According to SevenNet-0 (machine-learned potential), a (110) slab of Al5NiPd4 (P4/mmm) (8.5 Å film) has an E_surf of 1.06 J m-2.
According to LDA, a (001) slab of AlCuNi (Cmcm) (9.5 Å film) (remark: doubtful: it includes the strain energy of another functional's geometry) has an E_surf of 2.26 J m-2.
At the r2SCAN+D3(BJ)-ATM level, a (101) slab of AlH4Na (I41/a) (13.5 Å film) shows an E_surf of 0.33 J m-2.
At the MACE-MPA-0 (machine-learned potential) level, the (010) surface of V4Ni2P3 (Amm2) (10.5 Å film) shows an E_surf of 1.89 J m-2.
According to r2SCAN+rVV10, the (010) surface of LiCrGe2O6 (C2/c) (8.5 Å film) has an E_surf of 2.11 J m-2.
According to r2SCAN+rVV10, a (100) slab of Ni2Si2Zr (P4/nmm) (3.8 Å film) (remark: doubtful: it includes the strain energy of another functional's geometry) has an E_surf of 2.20 J m-2.
According to LDA, the (001) surface of VAl12 (Im-3) (7.5 Å film) (remark: doubtful: it includes the strain energy of another functional's geometry) has an E_surf of 1.26 J m-2.
At the r2SCAN level, a (110) slab of ordered PbSe0.5Te0.5 (P4/nmm) (9.4 Å film) shows an E_surf of 0.21 J m-2.
According to rev-vdW-DF2, a (100) slab of Ag4ScY (Cmmm) (10.2 Å film) (remark: doubtful: it includes the strain energy of another functional's geometry) has an E_surf of 1.19 J m-2.
At the r2SCAN+SOC level, the (101) surface of Ru2CuAl3 (P4/mmm) (11.4 Å film) (remark: doubtful: it includes the strain energy of another functional's geometry) shows an E_surf of 2.63 J m-2.
At the PET-OMat-S (machine-learned potential) level, the (110) surface of Zr2RuPd (P4/mmm) (9.1 Å film) shows an E_surf of 1.39 J m-2.
According to r2SCAN+SOC, a (110) slab of Ga5PtRh4 (P4/mmm) (8.3 Å film) (remark: doubtful: it includes the strain energy of another functional's geometry) has an E_surf of 1.38 J m-2.
At the PBEsol level, a (110) slab of VW3 (Fm-3m) (8.8 Å film) shows an E_surf of 3.49 J m-2.
According to HISS, a (11-20) slab of Al3In2P3Sb2 (R3m) (4.2 Å film) (remark: doubtful: it includes the strain energy of another functional's geometry) has an E_surf of 0.49 J m-2.
At the PBEsol level, the (11-20) surface of Sc4Au3In (R-3m) (12.0 Å film) shows an E_surf of 1.21 J m-2.
At the r2SCAN level, a (100) slab of Cu2Ti (Cmcm) (11.8 Å film) shows an E_surf of 2.34 J m-2.